Calculated properties

When the reaction O-H* + Ru(tmm)(CO)3 → O-Ru(CO)3(tmm·H)* (Ru(tmm)(CO)3 = tricarbonyl(trimethylenemethane)ruthenium) at a full inhibitor layer of butyltrihydroxysilane (bound by Si(nBu)(OH)3 → SiC4H11O3* + H*; 2.8 per nm²), less one molecule per cell, on methylated amorphous SiO2 as a model for SiOCH, with 2.8 Si–CH3 nm⁻² and 1.4 OH nm⁻² (1.45 nm² slab cell, gas phase at 10 Pa) is calculated with transition-state theory on rev-vdW-DF2//r²SCAN+rVV10 (remark: not checked against measurements; a higher saddle may lie on the way; a surface atom is drawn up, over an unknown barrier; an unconfirmed saddle; one patch of a glass that a learned potential made; the slab may have a lower form; with estimated vibrations), the Arrhenius activation energy of the reaction from the adsorbed state at 250 °C is 1.73 eV, the log10 of the forward rate constant from the adsorbed state (s⁻¹) at 250 °C is -3.6, the base-10 logarithm of the reverse rate coefficient in s⁻¹ at 250 °C is 1.8 and the log10 of the site-normalized forward reaction rate in s⁻¹ at 250 °C, treating the reaction as irreversible is -11.6.
When the reaction ZnEt2 → C4H9Zn* + H* (by C-H scission, on the surface's metal atoms; ZnEt2 = diethylzinc) on TiN(100) (clean surface) (1.16 nm² slab cell, gas phase at 10 Pa) is calculated with transition-state theory on optB88-vdW//r²SCAN+rVV10 (remark: r2SCAN+rVV10 missed its lab check on sticking probabilities), the Arrhenius activation energy of the reaction from the adsorbed state at 250 °C is 1.60 eV, the log10 of the forward rate constant from the adsorbed state (s⁻¹) at 250 °C is -2.8, the base-10 logarithm of the reverse rate coefficient in s⁻¹ at 250 °C is 5.4 and the log10 of the reaction probability per impingement at T = 250 °C is -10.9.
We ran transition-state theory on optB88-vdW//r²SCAN+rVV10 on the reaction O-H* + HfCl4 → O-HfCl3* + HCl at a full inhibitor layer of 2,2,6,6-tetramethyl-3,5-heptanedione (enol) (bound by Hthd + OH* → C11H19O2* + H2O; 1.7 per nm²), less one molecule per cell, on a-HfO2 slab with 6.7 surface OH per nm² (1.19 nm² slab cell, gas phase at 10 Pa) (remark: not checked against measurements; an unconfirmed saddle; one patch of a glass that a learned potential made; with estimated vibrations) and found that its Arrhenius activation energy of the reaction from the adsorbed state at 250 °C is 0.57 eV, its log10 of the forward rate constant from the adsorbed state (s⁻¹) at 250 °C is 7.7 and its log10 of the reaction probability per impingement at T = 250 °C is 0.0.
When the reaction N-H* + Ru(tmm)(CO)3 → N-Ru(CO)3(tmm·H)* (Ru(tmm)(CO)3 = tricarbonyl(trimethylenemethane)ruthenium) at a full inhibitor layer of dichlorodimethylsilane (bound by SiMe2Cl2 + H* → SiC2H6Cl* + HCl; 2.6 per nm²) on amorphous Si3N4 with 4.3 NH2 and 4.3 NH per nm² (1.16 nm² cell, gas at 10 Pa) is calculated with transition-state theory on HSE06-D3(BJ)//r²SCAN+rVV10 (remark: not checked against measurements; from a constrained structure, not a true saddle; its edge-sharing tetrahedra may be unusually reactive; one patch of a glass that a learned potential made; the slab has a lower form; with estimated vibrations), the Arrhenius activation energy of the reaction from the adsorbed state at 250 °C is 2.70 eV, the log10 of the forward rate constant from the adsorbed state (s⁻¹) at 250 °C is -12.8, the base-10 logarithm of the reverse rate coefficient in s⁻¹ at 250 °C is 12.4 and the log10 of the site-normalized forward reaction rate in s⁻¹ at 250 °C, treating the reaction as irreversible is -21.7.
We ran transition-state theory on r²SCAN+rVV10 on the reaction SiH3(NiPr2) → SiH2(NiPr2)* + H* (SiH3(NiPr2) = (diisopropylamino)silane) at a full inhibitor layer of butanethiol (bound by BuSH → C4H9S* + ½ H2; 5.7 per nm²), less one molecule per cell, on clean Ru(0001) surface (1.57 nm² slab cell, gas phase at 10 Pa) (remark: not checked against measurements; from a constrained structure, not a true saddle; the top may be a constrained point on the way into the layer; with estimated vibrations) and found that its Arrhenius activation energy of the reaction from the adsorbed state at 250 °C is 0.98 eV, its log10 of the prefactor of the reaction from the adsorbed state in s⁻¹ at 250 °C is 12.1, its log10 of the forward rate constant from the adsorbed state (s⁻¹) at 250 °C is 2.7 and its log10 of the reaction probability per impingement at T = 250 °C is -10.9.
When the reaction [CH3S]* + MoCl5 → Cl* + [CH3S]MoCl4 at a full inhibitor layer of methanethiol (bound by MeSH + OH* → CH3S* + H2O; 4.5 per nm²) on a-Al2O3 slab with 7.2 surface OH per nm² (1.11 nm² slab cell, gas phase at 10 Pa) is calculated with transition-state theory on r²SCAN+rVV10 (remark: not checked against measurements; from a constrained structure, not a true saddle; one patch of a glass that a learned potential made; the products lie above the transition state; the slab has a lower form; with estimated vibrations), the Arrhenius activation energy of the reaction from the adsorbed state at 400 °C is 0.32 eV, the log10 of the prefactor of the reaction from the adsorbed state in s⁻¹ at 400 °C is 13.2, the log10 of the forward rate constant from the adsorbed state (s⁻¹) at 400 °C is 10.8 and the log10 of the reaction probability per impingement at T = 400 °C is 0.0.